Calculated properties

Compound & Space group & Case & Functional & Remark & Result \\
\hline
Ce in place of Hf at the 180° domain wall on (100) in polar orthorhombic (Pca21) HfO2 & - & with the tetragonal pattern kept and the polar layers in register, charge 0, defect at (0, 0, 0) of the non-polar parent's cell, one defect per 51 Å² of wall & PBEsol on r²SCAN+rVV10 geometries & not checked against measurements & defect energy offset between the two domains, magnitude 0.004 eV \\
second transition state in the aqueous cleavage of the Si-Si bond of SiH2(OH)-SiH2OH (a cluster model of silicon) by HF2⁻ & - & 3 further explicit waters, etchant at 1 mol/L, associative path; at this point: Si-Si breaks & B3LYP-D4/C-PCM & - & r(Si–Si_leaving) 3.047 Å; magnitude of the imaginary frequency ν‡ 114 cm-1 \\
Cu substituting for Si at the Σ11 (113)[1$\bar{1}$0] symmetric tilt grain boundary in fluorite CoSi$_{2}$ & - & 2.13 solute atoms per nm² & PBEsol + Landauer transport & the same calculation in r2SCAN missed its lab check on pure metals' clean boundaries; may not be converged & solute-induced increase in specific grain boundary resistance -0.28 fΩ m²; resistance-area product 1.59 fΩ m²; R̄ 56.4 %; G/A (Landauer) 0.3534 ×10¹⁵ S/m² \\
hydroxylated monoclinic ZrO2(-111), with 4.5 bridging OH per nm² & - & surface Zr atom (bonded to 7 O; 1.6 Å below the adsorbate-free surface's top heavy atom) beside reacted H2O2 (split into HO2 (on Zr) and H (on O)), coverage 0.75 per nm² & r²SCAN on r²SCAN+rVV10 geometries & other products may be lower & ground-state q$_{Bader}$(Zr) 2.65 e; net Bader charge of the core-ionized zirconium atom, core-hole charge included 2.71 e \\
methanol molecule adsorbed on the clean (10$\bar{1}$0) surface of AlN & - & coverage 1.08 per nm², reacted: split into CH3O (on Al) and H (on N), 1 O-H bond opened & r²SCAN+rVV10 & not checked against measurements; other products may be lower & reactive adsorption energy from the gas (negative if exothermic) -3.13 eV \\
ZrSi & Cmcm & Zr-Si divacancy & PBEsol + transition-state theory with r²SCAN vibrations & the same calculation in r2SCAN missed its lab check on diffusion in compounds & log10 of the defect diffusion coefficient along the c axis in cm²/s at 300 °C -18.0 \\
reaction Rh(cyclo[CCHCHCHCH])(CO)2* → Rh(CO)2* + cyclo[CCHCHCHCH]* on Si-terminated MnP-type RhSi(011) (axes b < a < c) & - & - & RPBE//rev-vdW-DF2 & this method puts whole depositions too far uphill & ΔE$_{rxn}$ (species adsorbed separately) -0.36 eV \\
OH-terminated amorphous Al$_{2}$O$_{3}$ (7.2 OH nm⁻²) & - & reaction [C6H6N]* + Mo(PhEt)2 → [C6H6N]Mo(PhEt)* + PhEt (Mo(PhEt)2 = bis(ethylbenzene)molybdenum) at a full inhibitor layer of aniline (bound by aniline + OH* → C6H6N* + H2O; 4.5 per nm²), less one molecule per cell,, 1.11 nm² cell, gas at 10 Pa & transition-state theory on rev-vdW-DF2//r²SCAN+rVV10 & not checked against measurements; from a constrained structure, not a true saddle; one patch of a glass that a learned potential made; the constraint may raise the top; the slab has a lower form; with estimated vibrations & lg(r$_{net}$ / s⁻¹) per site, competing pathways excluded, T = 150 °C -40.0; lg(r$_{net}$ / s⁻¹) per site, competing pathways excluded, T = 250 °C -32.8; lg(r$_{net}$ / s⁻¹) per site, competing pathways excluded, T = 350 °C -27.9 \\
BH$_{3}$ adsorbed on α-cristobalite SiO$_{2}$(101) with 4.9 × 10¹⁴ single silanols per cm² & - & coverage 0.61 per nm², intact & r²SCAN+rVV10 & - & E$_{def}$,surf 0.21 eV; adsorbate contribution to the deformation energy 0.53 eV; interaction term of the adsorption energy, with adsorbate and surface in their deformed geometries -1.67 eV; nonlocal correlation contribution to the adsorption energy (dispersion) -0.09 eV; ΔZPE_ads 0.15 eV; maximum harmonic frequency of the adsorbate 2576 cm-1 \\
zinc-blende-type AlN alloyed with Sc at a cation fraction of 25% & - & stress-free, one quasi-random Al36Sc12N48 cell & r²SCAN+rVV10 & not checked against measurements & energy referenced to the wurtzite polymorph 111.1 meV per formula unit \\
a-In-Ga-Zn-O (In:Ga:Zn = 1:4:1) containing an O_i defect & - & at a site where it rests at charge 0 as a peroxide ion, with O bonded to Ga at 1.90 Å, Zn at 2.00 Å, and O bonded to Ga at 2.00 Å, Ga at 2.18 Å, Fermi level at the conduction band minimum, against ½O2 & HSE06 & a learned potential made the glass; not checked against measurements, and a related check on crystals missed; one site in one model & defect formation energy E^f[X^q] for q = 0 1.34 eV; defect formation energy E^f[X^q] for q = -2 -2.13 eV \\
RhCp(cod)/N$_{2}$H$_{4}$ thermal ALD process for Rh on Rh(211) & - & doses: 10 Pa for 2 s then 100 Pa for 10 s, with 5 s purges, cod: 1,5-cyclooctadiene & a mean-field microkinetic model on optB88-vdW//rev-vdW-DF2 (worse than guessing on published processes) & this model missed its lab check; every site acts as a step edge in the model; the precursor already loosens a ligand as it lands; the model has no sink for the precursor's carbon, so any that stays limits growth; self-limited growth & net Rh growth per cycle at 400 °C 1.3 atoms/nm² \\
Ru(CH$_{2}$CHCHCH)/Ru(10$\bar{1}$1) adsorption system & - & - & RPBE//rev-vdW-DF2 & the same calculation in rev-vdW-DF2 missed its lab check & formation energy, ΔE$_{form}$, using solid Ru, CH$_{4}$ gas and H$_{2}$ gas as references 4.68 eV \\
clean TiN(100) & - & H2 adsorbed on a full inhibitor layer of ethanol (bound by EtOH → C2H5O* + ½ H2; 6.7 per nm²), 1.78 nm² cell & r²SCAN+rVV10 & - & adsorption-induced dipole moment per cell, positive if its positive end points away from the surface 0.03 e Å; work function change upon adsorption -0.04 eV; zero-point energy correction to the adsorption energy 0.15 eV; harmonic ΔS of adsorption at 250 °C and 1 bar -115 J/(mol K) \\
Ga1 In1 O4 Zn1 & P2/m & indium vacancy, with its cations ordered, on the In site with 6 O neighbours at a mean 2.19 Å, net spin 1 μB at charge -2 and 0 μB at charge -3 & r²SCAN & from an extrapolated curve; such barriers missed their lab check, and real ones can be far lower & Marcus barrier for electron capture in charge state -2 0.35 eV; classical activation energy for hole capture at charge -3, from the CC diagram 0.10 eV; ΔE$_{b}$ for h⁺ capture (Marcus), initial charge state -3 0.08 eV \\
Zr(NMe2)4 adsorbed on Si(100)-(2×1), with one OH and one H on each dimer, and every OH on the same side of the row & - & coverage 0.85 per nm², reacted: ZrC8H25N4 (with H from the surface, on O) & ωB97M-V//r²SCAN+rVV10 & not checked against measurements; other products may be lower & reactive adsorption energy from the gas (negative if exothermic) -2.87 eV \\